Simulation summary

Compound; Case; Method; Remark; Result
P21/c ZrO2 with 18.8% of the cations replaced by Al, charge-balanced by O vacancies at 4.69% site concentration; fully relaxed Zr26Al6O61 supercell, one special quasi-random structure; HSE; not checked against measurements; calculated electronic band gap (counting any defect levels) 5.3 eV
P21/c Hf0.5Zr0.5O2 with 6.25% of the cations replaced by Mg, charge-balanced by O vacancies at 3.12% site concentration; fully relaxed Hf15Zr15Mg2O62 supercell, one special quasi-random structure; r²SCAN+rVV10; not checked against measurements; calculated electronic band gap (counting any defect levels) 4.1 eV
tetragonal (P42/nmc) HfO2 with C on 3.12% of the cation sites; stress-free, one quasi-random Hf31CO64 cell; r²SCAN+rVV10; "not checked against measurements; the tetragonal cell is distorted, and is tetragonal only on average"; calculated electronic band gap (counting any defect levels) 4.9 eV
La-substituted polar orthorhombic Hf0.5Zr0.5O2 with La on 6.25% of cation sites and 1.56% of the O sites vacant to compensate it; (111)-oriented film at -1% biaxial strain, single Hf15Zr15La2O63 special quasirandom structure, lowest unconstrained polarization-switching path found for 32 formula units; HSE06 on r²SCAN+rVV10 geometries; -; calculated electronic band gap (at the transition state) 5.2 eV
Mg-substituted polar orthorhombic Hf0.5Zr0.5O2 with Mg on 3.12% of cation sites and 1.56% of the O sites vacant to compensate it; (111) film, +3% biaxial strain, one Zr16Hf15MgO63 SQS; r²SCAN; not checked against measurements; calculated electronic band gap (counting any defect levels) 4.2 eV
B-substituted Al0.75Sc0.25N in the layered hexagonal phase, kept flat, with B at 8.33% cation-site occupancy; epitaxial constraint: wurtzite-phase (0001), biaxial strain +2%, single quasirandom configuration, Al32Sc12B4N48; HSE06 on r²SCAN+rVV10 geometries; this method missed its lab check; calculated electronic band gap (counting any defect levels) 2.9 eV
monoclinic (P21/c) HfO2 with Al on 12.5% of the cation sites and compensating vacancies on 3.12% of the O sites, with the dopants filling adjacent cation planes in turn, normal to the polar phase's b axis; stress-free, Hf28Al4O62 cell; HSE06 on r²SCAN+rVV10 geometries; not checked against measurements; calculated electronic band gap (counting any defect levels) 5.8 eV
perovskite SrTiO3:Zn (1 Zn_Sr per 4 f.u.); stress-free, space group Pm; r²SCAN+rVV10; not checked against measurements; calculated electronic band gap 2.8 eV